Simulation summary

hydroxylated monoclinic-phase HfO2 (-111), OH site density 2.3 per nm² terminal plus 2.3 per nm² bridging, reaction O-Hf(NMe2)3* + H2O → O-Hf(NMe2)2(OH)* + HNMe2 (co-reactant's ligand exchange; following O-H* + Hf(NMe2)4 → O-Hf(NMe2)3* + HNMe2; the grafted Hf is bonded to two O of the surface), 1.31 nm² cell by transition-state theory on r2SCAN+rVV10 (remark: this method missed its lab check on barriers; the barrier may be largely the molecule's release from another site) => log10(rate/s⁻¹) per free site from the gas at 1 Torr, 400 °C 1.1, common logarithm of the rate constant in s⁻¹ for the adsorbed reactant to cross the barrier at 100 °C -5.7, common logarithm of the rate constant in s⁻¹ for the adsorbed reactant to cross the barrier at 200 °C -1.7, common logarithm of the rate constant in s⁻¹ for the adsorbed reactant to cross the barrier at 300 °C 0.9, common logarithm of the rate constant in s⁻¹ for the adsorbed reactant to cross the barrier at 400 °C 2.7
amorphous phase of In-Ga-Zn-O with 3:1:1 cation stoichiometry, In atom (neighbours O at 2.07, 2.14, 2.15, 2.29 and 2.38 Å; H at 1.89 Å; nearest metal Zn at 2.93 Å; 1.89 Å from the defect) at interstitial H (charge -1; as H on metal; nearest metals In at 1.9 Å, In at 2.0 Å, In at 2.7 Å, Zn at 2.9 Å and In at 3.2 Å) by r2SCAN meta-GGA (remark: not checked against measurements; a learned potential made the glass; usually not the lowest form at this charge; includes a lasting rearrangement of the glass; without the cell's charged background, about 0.2 eV higher per unit of positive charge; with the core hole its sign may differ) => initial-state In 1s core-level shift (CLS) from the mean In binding energy in the defect-free film 0.01 eV, In 1s binding energy shift without final-state effects, relative to the same atom in the absence of the defect -0.10 eV
CH3C(C)C adsorbed on the Ru(0001) surface by rev-vdW-DF2 => adsorbate net charge from Bader charge analysis -0.93 e, ΔΦ upon adsorption (1 adsorbate per 1.02 nm²) -0.34 eV, highest harmonic vibrational frequency of the adsorbate 3017 cm-1
amorphous phase of In-Ga-Zn-O with 1:1:4 cation stoichiometry, O atom (bonded to 2 In, 1 Ga and 1 Zn; 3.92 Å from the defect) at an O vacancy holding one H (charge -1; as H on metal; the missing O was bonded to 1 Ga and 2 Zn; nearest metals Ga at 1.9 Å, Zn at 2.0 Å, Zn at 2.5 Å, Zn at 3.5 Å and Zn at 3.6 Å) by r2SCAN meta-GGA (remark: not checked against measurements; a learned potential made the glass; metals trap two of the electrons, and in HSE06 such forms are almost never as stable as charge +1; includes a lasting rearrangement of the glass; without the cell's charged background, about 0.2 eV higher per unit of positive charge; with the core hole its sign may differ) => initial-state O 1s core-level shift (CLS) from the mean O binding energy in the defect-free film 0.69 eV, O 1s binding energy shift without final-state effects, relative to the same atom in the absence of the defect 0.15 eV